Computed values

crystal  case  method  remark  N-H bond length (charge state 0) [Å]  harmonic N-H stretch wavenumber (charge state 0) [cm-1]  anharmonic N-H stretch wavenumber (charge state 0) [cm-1]  harmonic N-D stretch wavenumber (charge state 0) [cm-1]  anharmonic N-D stretch wavenumber (charge state 0) [cm-1]
an O vacancy with added NH near the interface of Al2O3 on Si(001)  0.2 Å into the amorphous Al2O3 from interface 1, the upper (001) face of Si against Al2O3  r2SCAN  one site in one model; this method missed its lab check  1.022  3378  3211  2468  2379